First-principles data

PBEsol run on perovskite superlattice with SrTiO₃ and CaTiO₃ layered parallel to the (110) plane, 2/2 cation monolayers per period, no external stress, P-1 phase, a ≤ b in pseudocubic notation (remark: not checked against measurements) finished: lattice constant a = 3.840 Å, lattice constant b = 3.851 Å, lattice constant c = 3.860 Å, volume per formula unit = 57.09 Å³, mean bond angle at the anions that join octahedra = 160.8 degrees, largest deviation of a cell angle from 90° = 0.2 degrees
r2SCAN+rVV10 run on zinc blende AlN with Ga on 8.33% of the cation sites and Gd on 8.33% of the cation sites, stress-free, one quasi-random Al40Ga4Gd4N48 cell (remark: not checked against measurements) finished: lattice constant a = 4.453 Å
PBEsol run on rock salt Zn0.67Mg0.33O with Se on 8.33% of the anion sites, σ = 0, single SQS configuration, Zn₃₂Mg₁₆O₄₄Se₄ (remark: not checked against measurements) finished: lattice constant a = 4.381 Å
LDA run on (Er, H) co-doped anatase TiO₂ (1 Er_Ti + 1 H_i in 16 f.u.), most favorable arrangement found, cell and ions relaxed, space group Pm, axes referred to ideal anatase, a ≤ b (remark: not checked against measurements) finished: lattice constant a = 3.759 Å, lattice constant b = 3.760 Å, lattice constant c = 9.632 Å, volume per formula unit = 34.03 Å³, largest deviation of a cell angle from 90° = 0.4 degrees
PBEsol run on Mg/Sb co-substituted rutile TiO₂ (2 Mg and 4 Sb per 12 f.u., each replacing one Ti), lowest arrangement found, stress-free, space group Pmmn, the ideal rutile cell's axes a ≤ b (remark: not checked against measurements) finished: lattice constant a = 4.641 Å, lattice constant b = 4.641 Å, lattice constant c = 3.047 Å, volume per formula unit = 32.81 Å³, largest deviation of a cell angle from 90° = 0.5 degrees
LDA run on rock salt ZnO with Li on 25% of the cation sites and In on 25% of the cation sites, stress-free, one quasi-random Zn24Li12In12O48 cell (remark: not checked against measurements) finished: lattice constant a = 4.294 Å
r2SCAN+rVV10 run on GaN with dual cation substitution by Ca (8.33%) and Si (8.33%) in the layered-hexagonal (h-BN-type) phase, layers held planar, in-plane lattice fixed to that of wurtzite (0001) at -2% biaxial strain, one Ga₄₀Ca₄Si₄N₄₈ special quasirandom structure (remark: not checked against measurements) finished: lattice constant a = 3.137 Å, lattice constant c = 5.511 Å
PBEsol run on zirconium trialuminide (ZrAl₃) (space group I4/mmm, tetragonal), D0_23 structure finished: lattice constant a = 3.988 Å, lattice constant c = 17.178 Å
PBEsol run on wurtzite ZnO with Sn on 2.08% of the cation sites and compensating vacancies on 2.08% of the cation sites, stress-free, one quasi-random Zn46SnO48 cell (remark: not checked against measurements) finished: lattice constant a = 3.242 Å, lattice constant c = 5.204 Å
r²SCAN run on AlN with dual cation substitution by Zn (16.7%) and Si (16.7%) in the layered-hexagonal (h-BN-type) phase, layers held planar, in-plane lattice fixed to that of wurtzite (0001) at +1% biaxial strain, one Al₃₂Zn₈Si₈N₄₈ special quasirandom structure (remark: not checked against measurements) finished: lattice constant a = 3.134 Å, lattice constant c = 4.520 Å
PBEsol run on perovskite CaTiO₃ where K substitutes for 1 Ca and Nb substitutes for 1 Ti, per 8 formula units, single stress-free SQS cell, P1, axes a_pc ≤ b_pc ≤ c_pc (remark: not checked against measurements) finished: lattice constant a = 3.823 Å, lattice constant b = 3.828 Å, lattice constant c = 3.842 Å, volume per formula unit = 56.24 Å³
LDA run on layered-hexagonal AlN (constrained flat) with O at a 6.25% anion-site fraction and cation vacancies at a 2.08% cation-site fraction for charge balance, clamped to the wurtzite phase's (0001) plane at -2% biaxial strain, Al47N45O3 cell (remark: not checked against measurements) finished: lattice constant a = 3.028 Å, lattice constant c = 4.442 Å
r²SCAN run on wurtzite ZnS with Mg on 16.7% of the cation sites, stress-free, one quasi-random Zn40Mg8S48 cell (remark: not checked against measurements) finished: lattice constant a = 3.843 Å, lattice constant c = 6.287 Å
LDA run on perovskite-type SrTiO₃ in which calcium replaces 4 of the strontium atoms in 8 formula units, single special quasirandom structure, (111) film coherently strained to SrRuO₃, SG P1, pseudocubic a ≤ b ≤ c (remark: not checked against measurements) finished: lattice constant a = 3.828 Å, lattice constant b = 3.834 Å, lattice constant c = 3.864 Å, volume per formula unit = 56.69 Å³
LDA run on zinc blende AlN with In on 12.5% of the cation sites and Gd on 12.5% of the cation sites, stress-free, one quasi-random Al36In6Gd6N48 cell (remark: not checked against measurements) finished: lattice constant a = 4.524 Å
PBEsol run on rock salt Zn0.67Mg0.33O with Si on 4.17% of the cation sites and compensating vacancies on 4.17% of the cation sites, stress-free, one quasi-random Zn28Mg16Si2O48 cell (remark: not checked against measurements) finished: lattice constant a = 4.232 Å